Simulation summary

Al on Si's site with added H near the interface of nitrided SiO2 on the polar faces of 4H-SiC, 0.5 Å into the 4H-SiC from interface 1, the Si face, (0001), of 4H-SiC against nitrided SiO2; r2SCAN (remark: one site in one model; a metastable level in HSE06; the same calculation in HSE06 missed its lab check); position of the -1/-2 charge transition level relative to the valence-band maximum of 4H-SiC 1.35 eV